DFT results

Q: What does r²SCAN+U give for copper metaborate CuB2O4?
A: The energy of formation is -2.18 eV per atom.

Q: What does PET-MAD, Reuss's bound at 300 K, on a structure that the potential relaxed and DFT didn't give for InSb-I?
A: The bulk modulus is 44 GPa.
In the lab, it shows a bulk modulus of 46.7 GPa (298 K, from single-crystal elastic constants).